Computed values

InGaZnO4 in the amorphous phase, O atom (bonded to 2 Ga and 1 Zn; 3.42 Å from the defect) at interstitial H (charge +1; as a hydroxyl; nearest metals Ga at 2.6 Å, In at 2.6 Å, Zn at 2.6 Å, Zn at 2.9 Å and Ga at 3.2 Å) by LAK on r²SCAN geometries (remark: such values missed their lab check; a learned potential made the glass; includes a lasting rearrangement of the glass) => quadrupole coupling C_Q of ¹⁷O 4.72 MHz